Compound	Space group	Method	Remark	Volume [Å³ per atom]
Ta-Pt-Pd compound Ta2PtPd4	C2/m, no. 12	PBEsol	-	15.2
Cr-Fe-Ru compound Cr12FeRu2	I4/m, no. 87	r2SCAN	doubtful	11.7
Sr2MgSb2 (strontium magnesium antimonide)	Cmc21, no. 36	PET-MAD-S 1.6+D3(BJ) (machine-learned potential)	-	33.3
As3B4P	P-43m, no. 215	r2SCAN	-	13.2